| Compound | Space group | System | lab value | Theory | Remark | Result |
|---|---|---|---|---|---|---|
| Co | Fd-3m | - | Co (P63/mmc): bulk modulus = 187 GPa (polycrystal, 298 K) | PET-OMat-S (machine-learned potential) | - | incompressibility 173 GPa |
| LaPbAlSnO6 | F-43m, no. 216 | - | - | DFT-LDA | - | hole effective mass (harmonic mean over directions) 1.067 m_e |
| Zr2Si | I4/mcm | - | band gap = 0 eV (tetragonal, metallic, no gap) | GGA-PBE | - | theoretical E_gap 0.0 eV |
| Ba2Hf7O16 (barium hafnium oxide) | R-3, no. 148 | - | - | GGA-PBEsol | - | cell volume per atom 13 A^3/atom |
| Cu6SeS5 | P3m1, no. 156 | - | - | GGA-PBEsol | - | a-axis length 3.764 Å; c-axis length 16.41 Å; density ρ 5.119 g/cm3; mean nearest-neighbor separation 2.211 Å; d_min(S–first shell) 2.101 Å; first-shell S bond distance (max.) 2.319 Å |
| Zr2SnHfO8 (zirconium tin hafnium oxide) | I-42m, no. 121 | - | - | GGA-PBE | - | hole effective mass (harmonic mean over directions) 1.600 m_e |
| BiSbSeTe2 | - | sheet | - | HSE06@PBE | doubtful | ionisation energy 5.5 eV |
| TiCu3O4 (titanium copper oxide) | P2/m, no. 10 | at p = 4.5 GPa | - | MACE-MPA-0 (machine-learned potential) | - | cell volume per atom 12 A^3/atom |
| niobium(IV) sulfide | - | ultrathin sheet, in the unit cell of HfS2 | - | GGA-PBE | - | mean nearest-neighbor separation 2.540 Å; height difference Δz between the highest and lowest atoms 2.846 Å; average Nb-site bond length (6 nearest neighbors) 2.540 Å |
| ordered Ta0.25Nb0.75Sb | Pmm2, no. 25 | - | - | GGA-PBEsol | doubtful: it includes the strain energy of another functional's geometry | formation energy -0.2 eV/atom |
| β-Si3N4 | P63/m | +1.5% biaxial strain in the (0001) plane | - | GGA-PBE | - | perpendicular strain ε_⊥ along the (0001) normal -0.542 % |
| Ag-Cu-Sn compound AgCuSn2 | P-3m1, no. 164 | - | - | SevenNet-0 (machine-learned potential) | - | lowest optical-branch frequency at the BZ center (negative for an imaginary mode) 73.48 cm⁻¹ |